| Formula | Symmetry | Case | Theory | Remark | Result | measured |
|---|---|---|---|---|---|---|
| LiTaO3 | Cmcm | -3% biaxial strain in the (100) plane | PET-OMAD-S (machine-learned potential) | - | softest optical mode frequency at q = 0 (negative if unstable) 72.39 cm^-1 | - |
| cobalt(II) chloride | - | nanosheet, +1.2% biaxial strain in its plane | PBE | - | softest optical mode frequency at q = 0 (negative if unstable) 148.1 cm^-1 | - |
| GaAl3As4 | Amm2 | +1.2% biaxial strain in the (100) plane | PBEsol | - | softest optical mode frequency at q = 0 (negative if unstable) 63.69 cm^-1 | - |
| Cs2PbSnI6 | Pmc21 | - | PET-OMAD-S+D3(BJ) (machine-learned potential) | - | softest optical mode frequency at q = 0 (negative if unstable) 19.53 cm^-1 | - |
| MgCdZnTe3 | P3m1 | +0.5% biaxial strain in the (0001) plane | PBE | - | softest optical mode frequency at q = 0 (negative if unstable) 29.17 cm^-1 | - |
| SnSSe | I212121 | - | PBE+D3(BJ) | - | softest optical mode frequency at q = 0 (negative if unstable) 33.19 cm^-1 | - |
| Mn4CdO8 | C2/m | - | MACE-MPA-0 (machine-learned potential) | - | softest optical mode frequency at q = 0 (negative if unstable) 69.76 cm^-1 | - |
| Sc2In2AlN5 | R3m | - | MACE-MPA-0 (machine-learned potential) | - | softest optical mode frequency at q = 0 (negative if unstable) 84.72 cm^-1 | - |
| hcp copper | P63/mmc | - | PBEsol | - | softest optical mode frequency at q = 0 (negative if unstable) 112.6 cm^-1 | - |
| AgAlAs2P2 | C2 | at 1 GPa | PBEsol | - | softest optical mode frequency at q = 0 (negative if unstable) 41.40 cm^-1 | - |
| HZO | P-4m2 | +0.5% biaxial strain in the (001) plane | SevenNet-0 (machine-learned potential) | - | softest optical mode frequency at q = 0 (negative if unstable) 21.68 cm^-1 | - |
| WMoS4 | - | nanosheet, +0.75% biaxial strain in its plane | GFN1-xTB (tight binding) | - | softest optical mode frequency at q = 0 (negative if unstable) 114.2 cm^-1 | - |
| CdSiN2 | P3m1 | on the lattice of ZnSiN2 | optB88-vdW | - | softest optical mode frequency at q = 0 (negative if unstable) 72.20 cm^-1 | - |
| La2NiP2Se | P-6m2 | - | MACE-MPA-0 (machine-learned potential) | - | softest optical mode frequency at q = 0 (negative if unstable) -86.97 cm^-1 | - |
| Na2TaNbO6 | Fm-3m | - | PBE | - | softest optical mode frequency at q = 0 (negative if unstable) -128.7 cm^-1 | - |
| Ca3SiSe | Imma | -2% biaxial strain in the (001) plane | r²SCAN | - | softest optical mode frequency at q = 0 (negative if unstable) -68.54 cm^-1 | - |
| Na6S5O | P31m | -1.5% biaxial strain in the (0001) plane, other dimensions held | PBEsol | - | softest optical mode frequency at q = 0 (negative if unstable) 42.17 cm^-1 | - |
| CrNi4 | I4/m | - | SevenNet-0 (machine-learned potential) | - | softest optical mode frequency at q = 0 (negative if unstable) 174.0 cm^-1 | - |
| In2GaAlSb4 | P-4m2 | - | PBE+D3(BJ) | - | softest optical mode frequency at q = 0 (negative if unstable) -112.1 cm^-1 | - |
| AlBP2 | P-6m2 | - | PBE+D3(BJ) | doubtful | softest optical mode frequency at q = 0 (negative if unstable) -269.0 cm^-1 | - |
| HfZrTi2O8 | Cmm2 | -1% uniaxial strain along [100] | r²SCAN | - | softest optical mode frequency at q = 0 (negative if unstable) -48.63 cm^-1 | - |
| RuCuAl2 | P4/mmm | -3% biaxial strain in the (100) plane | PET-OMat-S (machine-learned potential) | - | softest optical mode frequency at q = 0 (negative if unstable) 148.6 cm^-1 | - |
| Pd4GeSi | C2/m | - | PET-OMat-S (machine-learned potential) | doubtful | softest optical mode frequency at q = 0 (negative if unstable) 93.48 cm^-1 | - |
| FePt2Ni | P2/m | - | EAM (force field) | - | softest optical mode frequency at q = 0 (negative if unstable) 64.77 cm^-1 | - |
| hexagonal cadmium telluride | P63mc | +1.6% biaxial strain in the (0001) plane | PBE | - | softest optical mode frequency at q = 0 (negative if unstable) 27.77 cm^-1 | - |
| HfZr3O8 | P-42m | - | PBEsol | - | softest optical mode frequency at q = 0 (negative if unstable) 98.52 cm^-1; mean electronic dielectric constant ε∞ 5.482; long-wavelength refractive index n∞ averaged over polarisation directions 2.341; Δn (ne − no) -0.120 | - |
| hcp Ag | P63/mmc | - | SevenNet-l3i5 (machine-learned potential) | - | softest optical mode frequency at q = 0 (negative if unstable) 63.50 cm^-1 | - |
| ω-titanium | - | +1% biaxial strain in the (10-10) plane | GFN1-xTB (tight binding) | - | softest optical mode frequency at q = 0 (negative if unstable) -26.70 cm^-1 | - |
| InBNAs | R3m | on the lattice of GaBNAs | PBEsol | - | softest optical mode frequency at q = 0 (negative if unstable) 88.92 cm^-1 | - |
| InGaSe2 | P-6m2 | - | PBE+D3(BJ) | - | softest optical mode frequency at q = 0 (negative if unstable) 20.56 cm^-1 | - |
| cinnabar-type mercury(II) oxide | - | -0.75% uniaxial strain along [1-100] | r2SCAN+D3(BJ)-ATM | - | softest optical mode frequency at q = 0 (negative if unstable) 39.13 cm^-1; mean electronic dielectric constant ε∞ 5.526; long-wavelength refractive index n∞ averaged over polarisation directions 2.351 | unstrained HgO (yellow, Pnma): refractive index 2.37 |
| Na3As | Fm-3m | - | PW91 | - | softest optical mode frequency at q = 0 (negative if unstable) 75.48 cm^-1 | - |